Computed values

crystal  space group  method  remark  result
YC2  C2/m, No. 12  r2SCAN meta-GGA  metallic, and in good metals electrons carry most of the heat  B/G 2.08; speed of longitudinal sound waves 6.46 km/s; transverse wave speed c_T 3.50 km/s; average speed of sound 3.90 km/s; θ_D 492 K; minimum lattice thermal conductivity 1.3 W/(m K)
Zr6IrBi2  P-62m, No. 189  r2SCAN meta-GGA  -  ε″ (interband, 3 eV) 13; ε″ (interband, 5 eV) 11
Sc6Ni7Zn16  Fm-3m  r2SCAN meta-GGA  -  400–700 nm absorption cross section per volume of a sphere in water in the small-particle limit 21 μm²/μm³; 700–1350 nm absorption cross section per volume of a sphere in water in the small-particle limit 5.3 μm²/μm³
Cs2Zn3Se4  Ibam  r2SCAN + spin-orbit coupling  -  valence-band spin-orbit splitting Δ_SO 0.38 eV; spin-orbit-induced spin splitting in the valence band 0.00 meV; valence-band spin-splitting coefficient α 0.00 eV Å; SOC-induced conduction-band spin splitting 0.00 meV; SOC-induced spin-splitting parameter α (conduction band) 0.00 eV Å
Ni4Zn5  I4/mmm, No. 139  r2SCAN meta-GGA  -  spectral width of the indefinite-permittivity range 0.00 eV; avg. Im ε_inter for λ from 800 to 2500 nm 35
KRu2O6  P-31m, No. 162  r2SCAN meta-GGA  -  K 3p orbital occupancy per atom 6.0; potassium 3p band centre (filled states only, Fermi level at zero) -11.86 eV; Ru 4d orbital occupancy per atom 5.5; ruthenium 4d band centre (filled states only, Fermi level at zero) -4.61 eV; O 2p orbital occupancy per atom 4.7; oxygen 2p band centre (filled states only, Fermi level at zero) -3.59 eV
takedaite (Ca3(BO3)2)  -  GW (G0W0@r2SCAN)  -  computed energy gap 7.94 eV
Mg3Pd3Ga8  Immm  r2SCAN meta-GGA  -  ε″ (interband, 3 eV) 14; ε″ (interband, 5 eV) 5.3